Relaxed structures from a DFT study of SiH3SiH2 adsorbed on Ir(111) precovered with 2.5 Me-amd per nm²

They can include metastable forms and reference structures, such as a clean host or a free molecule. Learned potentials proposed many of the starting structures, and made any amorphous part.

A slab (C16H41Ir150N8Si2), relaxed in rev-vdW-DF2 with the first 100 atoms held:
217
Lattice="13.643 0 0 -6.8215 11.8152 0 0 0 30" pbc="T T F"
Ir 1.364 0.788 6
Ir 4.093 0.788 6
Ir 6.821 0.788 6
Ir 9.55 0.788 6
Ir 12.279 0.788 6
Ir 0 3.151 6
Ir 2.729 3.151 6
Ir 5.457 3.151 6
Ir 8.186 3.151 6
Ir 10.914 3.151 6
Ir -1.364 5.514 6
Ir 1.364 5.514 6
Ir 4.093 5.514 6
Ir 6.822 5.514 6
Ir 9.55 5.514 6
Ir -2.729 7.877 6
Ir 0 7.877 6
Ir 2.729 7.877 6
Ir 5.457 7.877 6
Ir 8.186 7.877 6
Ir -4.093 10.24 6
Ir -1.364 10.24 6
Ir 1.364 10.24 6
Ir 4.093 10.24 6
Ir 6.822 10.24 6
Ir 0 0 8.228
Ir 2.729 0 8.228
Ir 5.457 0 8.228
Ir 8.186 0 8.228
Ir 10.914 0 8.228
Ir -1.364 2.363 8.228
Ir 1.364 2.363 8.228
Ir 4.093 2.363 8.228
Ir 6.822 2.363 8.228
Ir 9.55 2.363 8.228
Ir -2.729 4.726 8.228
Ir 0 4.726 8.228
Ir 2.729 4.726 8.228
Ir 5.457 4.726 8.228
Ir 8.186 4.726 8.228
Ir -4.093 7.089 8.228
Ir -1.364 7.089 8.228
Ir 1.364 7.089 8.228
Ir 4.093 7.089 8.228
Ir 6.821 7.089 8.228
Ir -5.457 9.452 8.228
Ir -2.729 9.452 8.228
Ir 0 9.452 8.228
Ir 2.729 9.452 8.228
Ir 5.457 9.452 8.228
Ir 0 1.575 10.456
Ir 2.729 1.575 10.456
Ir 5.457 1.575 10.456
Ir 8.186 1.575 10.456
Ir 10.914 1.575 10.456
Ir -1.364 3.938 10.456
Ir 1.364 3.938 10.456
Ir 4.093 3.938 10.456
Ir 6.822 3.938 10.456
Ir 9.55 3.938 10.456
Ir -2.729 6.301 10.456
Ir 0 6.301 10.456
Ir 2.729 6.301 10.456
Ir 5.457 6.301 10.456
Ir 8.186 6.301 10.456
Ir -4.093 8.665 10.456
Ir -1.364 8.665 10.456
Ir 1.364 8.665 10.456
Ir 4.093 8.665 10.456
Ir 6.821 8.665 10.456
Ir -5.457 11.027 10.456
Ir -2.729 11.027 10.456
Ir 0 11.027 10.456
Ir 2.729 11.027 10.456
Ir 5.457 11.027 10.456
Ir 1.364 0.788 12.684
Ir 4.093 0.788 12.684
Ir 6.821 0.788 12.684
Ir 9.55 0.788 12.684
Ir 12.279 0.788 12.684
Ir 0 3.151 12.684
Ir 2.729 3.151 12.684
Ir 5.457 3.151 12.684
Ir 8.186 3.151 12.684
Ir 10.914 3.151 12.684
Ir -1.364 5.514 12.684
Ir 1.364 5.514 12.684
Ir 4.093 5.514 12.684
Ir 6.822 5.514 12.684
Ir 9.55 5.514 12.684
Ir -2.729 7.877 12.684
Ir 0 7.877 12.684
Ir 2.729 7.877 12.684
Ir 5.457 7.877 12.684
Ir 8.186 7.877 12.684
Ir -4.093 10.24 12.684
Ir -1.364 10.24 12.684
Ir 1.364 10.24 12.684
Ir 4.093 10.24 12.684
Ir 6.822 10.24 12.684
Ir 2.728 0.018 14.913
Ir 5.459 0.003 14.883
Ir 8.188 0.017 14.91
Ir -1.364 2.362 14.873
Ir 1.374 2.366 14.904
Ir 4.082 2.358 14.913
Ir 6.834 2.361 14.921
Ir 9.546 2.36 14.899
Ir 0.017 4.716 14.914
Ir 2.737 4.706 14.947
Ir 5.456 4.732 14.899
Ir 8.2 4.714 14.915
Ir 10.901 4.718 14.909
Ir -4.092 7.103 14.915
Ir -1.366 7.103 14.911
Ir 1.375 7.081 14.889
Ir 4.102 7.104 14.943
Ir 6.821 7.084 14.88
Ir -5.446 9.44 14.916
Ir -2.734 9.449 14.905
Ir -0.018 9.442 14.909
Ir 2.741 9.443 14.913
Ir 5.457 9.451 14.907
Ir 4.106 11.799 14.908
Ir 6.815 11.8 14.899
Ir -0.03 1.568 17.037
Ir 10.939 1.569 17.043
Ir -2.723 11.049 17.049
Ir 2.697 11.039 17.048
Ir 5.464 1.546 17.059
Ir -1.369 3.921 17.055
Ir 6.823 3.951 17.068
Ir -2.719 6.274 17.05
Ir -0.004 6.303 17.059
Ir 2.688 6.32 17.076
Ir 8.175 6.299 17.057
Ir 6.831 8.646 17.052
Ir 1.352 8.662 17.053
Ir -5.458 11.015 17.054
Ir -0.014 11.023 17.057
Ir 2.705 1.557 17.192
Ir 8.177 1.582 17.196
Ir 1.338 3.928 17.204
Ir 4.108 3.904 17.203
Ir 9.55 3.935 17.193
Ir 5.482 6.352 17.164
Ir -4.101 8.656 17.189
Ir -1.383 8.656 17.209
Ir 4.064 8.702 17.232
Ir 5.448 11.036 17.178
H 4.132 3.458 18.771
Si 4.756 5.245 19.078
N 8.397 1.687 19.241
N 9.557 3.718 19.236
N -3.948 8.618 19.247
N 5.436 10.94 19.231
H -0.469 1.004 19.333
N 2.572 1.68 19.255
N 1.383 3.704 19.26
N -1.607 8.693 19.263
N 4.067 9.04 19.283
H 3.968 0.13 19.404
H 0.598 5.633 19.436
H 7.652 8.175 19.389
H 0.459 8.514 19.414
H 6.988 0.174 19.504
H 10.143 5.705 19.492
H 2.501 7.676 19.489
C 9.143 2.609 19.861
C 1.911 2.652 19.899
H 3.558 5.624 19.909
C -2.784 8.717 19.9
C 4.796 9.979 19.902
C 12.951 0.154 20
C 7.867 0.58 20.029
C 10.246 4.741 20.016
C 8.469 8.526 20.038
C 3.252 0.66 20.052
H -2.314 4.527 20.092
C 0.774 4.754 20.074
C 3.154 8.277 20.133
C -0.393 8.714 20.074
H 1.78 11.57 20.116
H -5.475 9.513 20.441
H -6.549 11.605 20.4
H -4.276 11.718 20.443
H -0.208 4.441 20.477
H -0.222 9.702 20.541
H 2.526 8.946 20.748
H 12.333 0.536 20.831
Si 6.191 4.527 20.808
H 7.564 5.114 20.766
H 3.686 7.577 20.799
H 3.819 1.1 20.891
H 6.32 3.035 20.916
H 1.429 5.06 20.907
H 8.564 7.807 20.869
H -0.409 7.94 20.863
H 7.547 0.905 21.033
H 9.815 4.851 21.024
C 9.567 2.374 21.295
C 1.754 2.564 21.402
C -2.794 8.86 21.407
C 4.888 9.958 21.414
H 9.646 1.301 21.502
H 10.549 2.824 21.482
H 0.783 2.966 21.715
H 1.818 1.529 21.751
H 4.773 8.942 21.803
H -3.715 9.341 21.754
H -1.949 9.466 21.75
H 5.857 10.341 21.752
H 2.536 3.146 21.92
H -2.722 7.877 21.903
H 4.103 10.583 21.875
H 8.851 2.807 22.014
H 5.589 4.978 22.116

A slab (C16H41Ir150N8Si2), relaxed in rev-vdW-DF2 with the first 100 atoms held:
217
Lattice="13.643 0 0 -6.8215 11.8152 0 0 0 30" pbc="T T F"
Ir 1.364 0.788 6
Ir 4.093 0.788 6
Ir 6.821 0.788 6
Ir 9.55 0.788 6
Ir 12.279 0.788 6
Ir 0 3.151 6
Ir 2.729 3.151 6
Ir 5.457 3.151 6
Ir 8.186 3.151 6
Ir 10.914 3.151 6
Ir -1.364 5.514 6
Ir 1.364 5.514 6
Ir 4.093 5.514 6
Ir 6.822 5.514 6
Ir 9.55 5.514 6
Ir -2.729 7.877 6
Ir 0 7.877 6
Ir 2.729 7.877 6
Ir 5.457 7.877 6
Ir 8.186 7.877 6
Ir -4.093 10.24 6
Ir -1.364 10.24 6
Ir 1.364 10.24 6
Ir 4.093 10.24 6
Ir 6.822 10.24 6
Ir 0 0 8.228
Ir 2.729 0 8.228
Ir 5.457 0 8.228
Ir 8.186 0 8.228
Ir 10.914 0 8.228
Ir -1.364 2.363 8.228
Ir 1.364 2.363 8.228
Ir 4.093 2.363 8.228
Ir 6.822 2.363 8.228
Ir 9.55 2.363 8.228
Ir -2.729 4.726 8.228
Ir 0 4.726 8.228
Ir 2.729 4.726 8.228
Ir 5.457 4.726 8.228
Ir 8.186 4.726 8.228
Ir -4.093 7.089 8.228
Ir -1.364 7.089 8.228
Ir 1.364 7.089 8.228
Ir 4.093 7.089 8.228
Ir 6.821 7.089 8.228
Ir -5.457 9.452 8.228
Ir -2.729 9.452 8.228
Ir 0 9.452 8.228
Ir 2.729 9.452 8.228
Ir 5.457 9.452 8.228
Ir 0 1.575 10.456
Ir 2.729 1.575 10.456
Ir 5.457 1.575 10.456
Ir 8.186 1.575 10.456
Ir 10.914 1.575 10.456
Ir -1.364 3.938 10.456
Ir 1.364 3.938 10.456
Ir 4.093 3.938 10.456
Ir 6.822 3.938 10.456
Ir 9.55 3.938 10.456
Ir -2.729 6.301 10.456
Ir 0 6.301 10.456
Ir 2.729 6.301 10.456
Ir 5.457 6.301 10.456
Ir 8.186 6.301 10.456
Ir -4.093 8.665 10.456
Ir -1.364 8.665 10.456
Ir 1.364 8.665 10.456
Ir 4.093 8.665 10.456
Ir 6.821 8.665 10.456
Ir -5.457 11.027 10.456
Ir -2.729 11.027 10.456
Ir 0 11.027 10.456
Ir 2.729 11.027 10.456
Ir 5.457 11.027 10.456
Ir 1.364 0.788 12.684
Ir 4.093 0.788 12.684
Ir 6.821 0.788 12.684
Ir 9.55 0.788 12.684
Ir 12.279 0.788 12.684
Ir 0 3.151 12.684
Ir 2.729 3.151 12.684
Ir 5.457 3.151 12.684
Ir 8.186 3.151 12.684
Ir 10.914 3.151 12.684
Ir -1.364 5.514 12.684
Ir 1.364 5.514 12.684
Ir 4.093 5.514 12.684
Ir 6.822 5.514 12.684
Ir 9.55 5.514 12.684
Ir -2.729 7.877 12.684
Ir 0 7.877 12.684
Ir 2.729 7.877 12.684
Ir 5.457 7.877 12.684
Ir 8.186 7.877 12.684
Ir -4.093 10.24 12.684
Ir -1.364 10.24 12.684
Ir 1.364 10.24 12.684
Ir 4.093 10.24 12.684
Ir 6.822 10.24 12.684
Ir 2.73 0.019 14.907
Ir 8.185 -0.001 14.904
Ir 9.533 2.349 14.902
Ir -1.365 2.365 14.873
Ir 1.376 2.366 14.913
Ir 4.084 2.355 14.915
Ir 6.832 2.355 14.921
Ir -2.728 4.744 14.911
Ir 0.018 4.716 14.918
Ir 2.739 4.705 14.948
Ir 5.454 4.731 14.899
Ir 8.183 4.721 14.881
Ir -1.383 7.073 14.914
Ir 1.373 7.081 14.885
Ir 4.1 7.103 14.937
Ir 6.823 7.089 14.876
Ir 9.55 7.086 14.913
Ir -5.449 9.441 14.913
Ir -2.748 9.438 14.91
Ir 2.742 9.442 14.912
Ir -0.003 9.468 14.911
Ir 5.458 9.452 14.909
Ir -1.347 11.806 14.914
Ir 4.108 11.801 14.908
Ir 6.813 11.803 14.899
Ir -0.038 1.573 17.045
Ir 8.153 6.275 17.05
Ir -5.459 11.023 17.044
Ir -2.745 11.018 17.048
Ir 2.722 11.031 17.036
Ir 5.448 1.565 17.05
Ir 10.924 1.586 17.05
Ir -1.378 3.914 17.055
Ir 6.857 3.937 17.082
Ir 9.544 3.938 17.055
Ir -0.001 6.309 17.061
Ir 2.69 6.32 17.073
Ir 1.346 8.647 17.057
Ir 6.83 8.643 17.055
Ir -1.348 8.659 17.055
Ir 2.711 1.567 17.19
Ir 8.171 1.562 17.2
Ir 1.348 3.927 17.208
Ir 4.114 3.916 17.206
Ir -2.736 6.304 17.206
Ir 5.486 6.358 17.155
Ir -4.097 8.657 17.18
Ir 4.066 8.693 17.222
Ir -0.016 11.02 17.191
Ir 5.446 11.037 17.184
H 4.206 3.498 18.789
Si 4.879 5.228 19.081
N 8.244 1.264 19.242
N -4.102 8.461 19.234
N 5.439 10.912 19.241
N 0.056 11.179 19.246
N 2.626 1.708 19.253
N 1.44 3.731 19.272
N -2.957 6.42 19.262
N 4.012 9.052 19.266
H -0.374 0.929 19.359
H -1.877 4.637 19.421
H 0.296 5.474 19.418
H 2.328 7.821 19.431
H -1.512 9.807 19.431
H -5.024 10.326 19.382
H -3.191 11.698 19.403
H 9.218 3.09 19.465
C 7.67 0.237 19.88
C 2.097 2.753 19.905
C -3.629 7.392 19.887
C 4.763 9.966 19.898
C 12.958 0.112 20.03
C 3.448 0.775 20.019
H 10.179 1.701 20.005
C 9.155 2.125 19.988
H 3.751 5.609 20.009
C -4.9 9.418 19.991
C -0.683 10.196 20.04
C 0.888 4.821 20.075
C -2.452 5.312 20.07
C 3.042 8.331 20.092
H 7.728 9.022 20.191
H 4.439 1.21 20.259
H 7.91 4.883 20.315
H -0.05 9.331 20.313
H 10.369 4.722 20.512
H 1.685 5.441 20.523
H -6.594 11.532 20.512
Si 6.491 4.59 20.676
H 3.518 7.558 20.719
H 2.477 9.023 20.741
H 12.303 0.546 20.806
H 0.224 4.444 20.871
H -1.787 5.667 20.876
H -4.422 9.704 20.944
H 2.957 0.454 20.953
H 8.809 2.316 21.015
H -1.111 10.643 20.954
H 6.394 3.147 21.095
C 7.952 0.05 21.357
C 2.294 2.819 21.406
C -3.887 7.305 21.377
C 4.841 9.925 21.41
H 9.015 0.231 21.564
H 8.695 7.498 21.589
H 3.353 2.66 21.655
H 0.895 10.85 21.686
H 1.997 3.782 21.824
H -3.642 6.325 21.787
H 4.682 8.909 21.785
H 5.824 10.264 21.756
H 1.716 2.03 21.915
H 6.203 5.386 21.927
H -3.297 8.06 21.921
H 4.084 10.578 21.876
H 7.371 0.757 21.972

A slab (C16H41Ir150N8Si2), relaxed in rev-vdW-DF2 with the first 100 atoms held:
217
Lattice="13.643 0 0 -6.8215 11.8152 0 0 0 30" pbc="T T F"
Ir 1.364 0.788 6
Ir 4.093 0.788 6
Ir 6.821 0.788 6
Ir 9.55 0.788 6
Ir 12.279 0.788 6
Ir 0 3.151 6
Ir 2.729 3.151 6
Ir 5.457 3.151 6
Ir 8.186 3.151 6
Ir 10.914 3.151 6
Ir -1.364 5.514 6
Ir 1.364 5.514 6
Ir 4.093 5.514 6
Ir 6.822 5.514 6
Ir 9.55 5.514 6
Ir -2.729 7.877 6
Ir 0 7.877 6
Ir 2.729 7.877 6
Ir 5.457 7.877 6
Ir 8.186 7.877 6
Ir -4.093 10.24 6
Ir -1.364 10.24 6
Ir 1.364 10.24 6
Ir 4.093 10.24 6
Ir 6.822 10.24 6
Ir 0 0 8.228
Ir 2.729 0 8.228
Ir 5.457 0 8.228
Ir 8.186 0 8.228
Ir 10.914 0 8.228
Ir -1.364 2.363 8.228
Ir 1.364 2.363 8.228
Ir 4.093 2.363 8.228
Ir 6.822 2.363 8.228
Ir 9.55 2.363 8.228
Ir -2.729 4.726 8.228
Ir 0 4.726 8.228
Ir 2.729 4.726 8.228
Ir 5.457 4.726 8.228
Ir 8.186 4.726 8.228
Ir -4.093 7.089 8.228
Ir -1.364 7.089 8.228
Ir 1.364 7.089 8.228
Ir 4.093 7.089 8.228
Ir 6.821 7.089 8.228
Ir -5.457 9.452 8.228
Ir -2.729 9.452 8.228
Ir 0 9.452 8.228
Ir 2.729 9.452 8.228
Ir 5.457 9.452 8.228
Ir 0 1.575 10.456
Ir 2.729 1.575 10.456
Ir 5.457 1.575 10.456
Ir 8.186 1.575 10.456
Ir 10.914 1.575 10.456
Ir -1.364 3.938 10.456
Ir 1.364 3.938 10.456
Ir 4.093 3.938 10.456
Ir 6.822 3.938 10.456
Ir 9.55 3.938 10.456
Ir -2.729 6.301 10.456
Ir 0 6.301 10.456
Ir 2.729 6.301 10.456
Ir 5.457 6.301 10.456
Ir 8.186 6.301 10.456
Ir -4.093 8.665 10.456
Ir -1.364 8.665 10.456
Ir 1.364 8.665 10.456
Ir 4.093 8.665 10.456
Ir 6.821 8.665 10.456
Ir -5.457 11.027 10.456
Ir -2.729 11.027 10.456
Ir 0 11.027 10.456
Ir 2.729 11.027 10.456
Ir 5.457 11.027 10.456
Ir 1.364 0.788 12.684
Ir 4.093 0.788 12.684
Ir 6.821 0.788 12.684
Ir 9.55 0.788 12.684
Ir 12.279 0.788 12.684
Ir 0 3.151 12.684
Ir 2.729 3.151 12.684
Ir 5.457 3.151 12.684
Ir 8.186 3.151 12.684
Ir 10.914 3.151 12.684
Ir -1.364 5.514 12.684
Ir 1.364 5.514 12.684
Ir 4.093 5.514 12.684
Ir 6.822 5.514 12.684
Ir 9.55 5.514 12.684
Ir -2.729 7.877 12.684
Ir 0 7.877 12.684
Ir 2.729 7.877 12.684
Ir 5.457 7.877 12.684
Ir 8.186 7.877 12.684
Ir -4.093 10.24 12.684
Ir -1.364 10.24 12.684
Ir 1.364 10.24 12.684
Ir 4.093 10.24 12.684
Ir 6.822 10.24 12.684
Ir 2.731 0.02 14.905
Ir 8.185 0 14.903
Ir 9.534 2.348 14.904
Ir -1.364 2.364 14.874
Ir 1.375 2.365 14.915
Ir 4.084 2.356 14.916
Ir 6.833 2.355 14.921
Ir -2.728 4.743 14.912
Ir 0.018 4.716 14.919
Ir 2.74 4.704 14.948
Ir 5.455 4.731 14.899
Ir 8.183 4.721 14.882
Ir -1.383 7.073 14.913
Ir 1.373 7.082 14.885
Ir 4.1 7.101 14.934
Ir 6.822 7.088 14.877
Ir 9.55 7.086 14.913
Ir -5.449 9.44 14.913
Ir -2.748 9.437 14.91
Ir 2.741 9.442 14.912
Ir -0.003 9.469 14.911
Ir 5.457 9.452 14.912
Ir -1.347 11.807 14.914
Ir 4.109 11.802 14.908
Ir 6.814 11.804 14.897
Ir -0.04 1.574 17.045
Ir 8.154 6.274 17.05
Ir -5.458 11.023 17.038
Ir -2.746 11.018 17.047
Ir 2.722 11.031 17.034
Ir 5.448 1.565 17.051
Ir 10.927 1.584 17.053
Ir -1.378 3.913 17.056
Ir 6.857 3.935 17.083
Ir 9.544 3.938 17.056
Ir -0.001 6.31 17.061
Ir 2.69 6.319 17.07
Ir 1.346 8.648 17.057
Ir 6.83 8.642 17.056
Ir -1.347 8.658 17.055
Ir 2.711 1.567 17.19
Ir 8.171 1.56 17.203
Ir 1.349 3.928 17.208
Ir 4.114 3.918 17.211
Ir -2.736 6.304 17.205
Ir 5.485 6.357 17.155
Ir -4.098 8.657 17.182
Ir 4.067 8.696 17.219
Ir -0.017 11.02 17.191
Ir 5.443 11.032 17.184
H 4.191 3.495 18.791
Si 4.916 5.214 19.086
N 8.249 1.252 19.245
N -4.109 8.46 19.235
N 5.443 10.879 19.24
N 0.039 11.184 19.247
N 2.621 1.706 19.253
N 1.443 3.734 19.273
N -2.954 6.424 19.261
N 3.992 9.042 19.267
H 0.189 0.445 19.372
H -1.855 4.653 19.421
H 0.323 5.494 19.419
H 2.632 7.463 19.43
H -1.555 9.842 19.423
H -5.036 10.323 19.388
H -3.203 11.694 19.401
H 9.262 3.058 19.467
C 7.658 0.236 19.884
C 2.093 2.753 19.907
C -3.632 7.391 19.887
C 4.661 10.016 19.897
C 13.042 0.031 20.016
C 3.437 0.77 20.02
H 10.193 1.648 20.005
C 9.178 2.095 19.989
H 3.812 5.597 20.042
C -4.914 9.412 19.992
C -0.724 10.218 20.038
C 0.901 4.829 20.077
C -2.44 5.32 20.07
C 3.046 8.258 20.061
H 7.712 9.014 20.182
H 4.428 1.202 20.264
H 7.957 4.844 20.293
H -0.111 9.341 20.319
H 12.421 0.882 20.355
H 2.198 8.878 20.406
H 10.386 4.719 20.506
H 1.705 5.434 20.534
Si 6.539 4.552 20.658
H 0.227 4.459 20.866
H -1.783 5.68 20.879
H 3.532 7.783 20.93
H -4.444 9.693 20.95
H -1.151 10.675 20.947
H 6.705 11.379 20.891
H 2.942 0.447 20.951
H 8.839 2.293 21.017
H 6.439 3.106 21.062
C 7.921 0.055 21.364
C 2.287 2.813 21.408
C -3.893 7.299 21.376
C 4.531 10.146 21.401
H 8.982 0.223 21.585
H 8.69 7.494 21.587
H 3.346 2.658 21.659
H 3.537 9.845 21.744
H 0.846 10.859 21.697
H 4.703 11.175 21.731
H 1.984 3.772 21.83
H 9.991 6.315 21.782
H 1.71 2.019 21.91
H 6.261 5.338 21.918
H -3.301 8.05 21.925
H 5.266 9.499 21.912
H 7.339 0.772 21.967

A slab (C16H41Ir150N8Si2), relaxed in rev-vdW-DF2 with the first 100 atoms held:
217
Lattice="13.643 0 0 -6.8215 11.8152 0 0 0 30" pbc="T T F"
Ir 1.364 0.788 6
Ir 4.093 0.788 6
Ir 6.821 0.788 6
Ir 9.55 0.788 6
Ir 12.279 0.788 6
Ir 0 3.151 6
Ir 2.729 3.151 6
Ir 5.457 3.151 6
Ir 8.186 3.151 6
Ir 10.914 3.151 6
Ir -1.364 5.514 6
Ir 1.364 5.514 6
Ir 4.093 5.514 6
Ir 6.822 5.514 6
Ir 9.55 5.514 6
Ir -2.729 7.877 6
Ir 0 7.877 6
Ir 2.729 7.877 6
Ir 5.457 7.877 6
Ir 8.186 7.877 6
Ir -4.093 10.24 6
Ir -1.364 10.24 6
Ir 1.364 10.24 6
Ir 4.093 10.24 6
Ir 6.822 10.24 6
Ir 0 0 8.228
Ir 2.729 0 8.228
Ir 5.457 0 8.228
Ir 8.186 0 8.228
Ir 10.914 0 8.228
Ir -1.364 2.363 8.228
Ir 1.364 2.363 8.228
Ir 4.093 2.363 8.228
Ir 6.822 2.363 8.228
Ir 9.55 2.363 8.228
Ir -2.729 4.726 8.228
Ir 0 4.726 8.228
Ir 2.729 4.726 8.228
Ir 5.457 4.726 8.228
Ir 8.186 4.726 8.228
Ir -4.093 7.089 8.228
Ir -1.364 7.089 8.228
Ir 1.364 7.089 8.228
Ir 4.093 7.089 8.228
Ir 6.821 7.089 8.228
Ir -5.457 9.452 8.228
Ir -2.729 9.452 8.228
Ir 0 9.452 8.228
Ir 2.729 9.452 8.228
Ir 5.457 9.452 8.228
Ir 0 1.575 10.456
Ir 2.729 1.575 10.456
Ir 5.457 1.575 10.456
Ir 8.186 1.575 10.456
Ir 10.914 1.575 10.456
Ir -1.364 3.938 10.456
Ir 1.364 3.938 10.456
Ir 4.093 3.938 10.456
Ir 6.822 3.938 10.456
Ir 9.55 3.938 10.456
Ir -2.729 6.301 10.456
Ir 0 6.301 10.456
Ir 2.729 6.301 10.456
Ir 5.457 6.301 10.456
Ir 8.186 6.301 10.456
Ir -4.093 8.665 10.456
Ir -1.364 8.665 10.456
Ir 1.364 8.665 10.456
Ir 4.093 8.665 10.456
Ir 6.821 8.665 10.456
Ir -5.457 11.027 10.456
Ir -2.729 11.027 10.456
Ir 0 11.027 10.456
Ir 2.729 11.027 10.456
Ir 5.457 11.027 10.456
Ir 1.364 0.788 12.684
Ir 4.093 0.788 12.684
Ir 6.821 0.788 12.684
Ir 9.55 0.788 12.684
Ir 12.279 0.788 12.684
Ir 0 3.151 12.684
Ir 2.729 3.151 12.684
Ir 5.457 3.151 12.684
Ir 8.186 3.151 12.684
Ir 10.914 3.151 12.684
Ir -1.364 5.514 12.684
Ir 1.364 5.514 12.684
Ir 4.093 5.514 12.684
Ir 6.822 5.514 12.684
Ir 9.55 5.514 12.684
Ir -2.729 7.877 12.684
Ir 0 7.877 12.684
Ir 2.729 7.877 12.684
Ir 5.457 7.877 12.684
Ir 8.186 7.877 12.684
Ir -4.093 10.24 12.684
Ir -1.364 10.24 12.684
Ir 1.364 10.24 12.684
Ir 4.093 10.24 12.684
Ir 6.822 10.24 12.684
Ir 2.729 0.018 14.916
Ir 9.567 2.349 14.904
Ir 1.367 2.362 14.915
Ir 4.075 2.356 14.924
Ir 6.812 2.366 14.877
Ir 12.261 2.352 14.912
Ir -2.726 4.742 14.91
Ir 0.017 4.713 14.916
Ir 5.453 4.73 14.901
Ir 8.182 4.723 14.879
Ir -4.092 7.087 14.915
Ir -1.38 7.074 14.915
Ir 1.367 7.099 14.917
Ir 4.094 7.077 14.883
Ir 6.825 7.087 14.875
Ir -5.444 9.443 14.915
Ir -2.743 9.44 14.914
Ir -0.003 9.446 14.91
Ir 2.714 9.437 14.91
Ir 5.456 9.466 14.903
Ir -1.35 11.802 14.918
Ir 1.349 11.805 14.904
Ir 4.092 11.812 14.9
Ir 6.805 11.801 14.912
Ir 2.731 4.699 14.951
Ir 2.726 11.026 17.03
Ir -0.015 1.568 17.05
Ir 5.478 1.568 17.052
Ir 8.171 1.591 17.052
Ir -1.375 3.933 17.057
Ir 6.859 3.914 17.084
Ir 9.532 3.942 17.052
Ir -0.012 6.299 17.06
Ir 2.716 6.315 17.059
Ir 8.153 6.276 17.051
Ir -1.365 8.662 17.059
Ir 4.09 8.656 17.053
Ir 6.815 8.652 17.053
Ir -5.461 11.025 17.055
Ir -2.731 11.022 17.06
Ir 2.714 1.567 17.198
Ir 10.913 1.566 17.188
Ir 1.349 3.932 17.196
Ir 4.114 3.922 17.242
Ir -2.737 6.31 17.199
Ir 5.473 6.37 17.152
Ir -4.092 8.666 17.187
Ir 1.371 8.679 17.191
Ir 0.013 11.031 17.199
Ir 5.451 11.029 17.184
H 4.113 3.529 18.826
Si 5.008 5.203 19.096
N 10.897 1.312 19.239
N -4.039 8.489 19.238
N 1.346 8.875 19.242
N 5.247 11.103 19.236
N 2.563 1.705 19.261
N 1.374 3.72 19.25
N -2.915 6.442 19.251
N 0.222 10.925 19.255
H 3.841 0.063 19.424
H 6.05 0.943 19.392
H 9.945 3.157 19.399
H -1.871 4.644 19.42
H 0.42 5.569 19.43
H 2.262 7.008 19.39
H 6.411 9.376 19.384
H -4.969 10.352 19.414
C 11.383 0.241 19.875
C 1.946 2.703 19.901
C -3.516 7.447 19.891
C 0.851 9.933 19.891
C 6.588 0.246 20.049
C 10.15 2.282 20.027
C 2.06 7.878 20.027
C 5.737 9.971 20.015
C 3.35 0.794 20.081
H 8.107 4.603 20.134
C 0.83 4.784 20.08
C -2.349 5.385 20.076
H 3.956 5.635 20.102
C -4.577 9.557 20.064
H 9.166 1.888 20.342
H 4.916 9.295 20.32
H 3.043 8.25 20.373
H 7.429 0.81 20.487
H 4.13 1.337 20.642
Si 6.691 4.491 20.594
H 0.016 4.417 20.724
H 10.516 4.87 20.661
H 1.609 5.23 20.721
H 8.243 9.203 20.705
H -3.795 9.988 20.712
H 2.723 0.238 20.795
H -1.586 5.782 20.765
H 10.71 2.61 20.92
H 1.476 7.542 20.9
H 6.293 10.297 20.91
H -0.917 11.75 20.856
H 6.478 3.092 21.107
C 11.144 0.116 21.365
C 1.918 2.726 21.414
C -3.619 7.443 21.402
C 1.024 9.984 21.395
H 10.155 0.503 21.638
H 8.977 7.572 21.712
H 2.045 9.698 21.679
H 4.379 10.892 21.701
H 0.916 2.985 21.781
H 2.613 3.492 21.799
H 6.569 5.381 21.809
H -3.048 8.282 21.831
H 0.827 10.976 21.806
H 11.892 0.694 21.934
H 2.198 1.768 21.855
H -3.254 6.521 21.852
H 0.339 9.272 21.886
